Computed values

Q: What does r2SCAN+rVV10 give for the reaction O-H* + B(OEt)3 → O-B(OEt)2* + EtOH (first ligand exchange) on SiO2(101) surface (α-cristobalite) bearing 4.9 OH/nm² as single silanols (in-plane supercell area 1.63 nm²)?
A: The zero-point energy correction to the activation energy from the adsorbed state is -0.11 eV, the difference in zero-point energy between the transition state and the separated reactants is -0.13 eV, the ZPE shift of the initial-state adsorption energy (before reaction) is -0.02 eV and the ZPE(separated products) − ZPE(separated reactants) is -0.02 eV.

Q: What does r2SCAN+rVV10 give for the reaction B2H6(g) → BH3* + BH3(g) (dissociative adsorption) at two bonded surface atoms (bare Si and bare Si) on H/Si(110) surface, H-covered everywhere but the reaction site (in-plane supercell area 1.25 nm²) (remark: the saddle covers only part of the step)?
A: The zero-point energy correction to the activation energy from the adsorbed state is -0.06 eV and the difference in zero-point energy between the transition state and the separated reactants is -0.03 eV.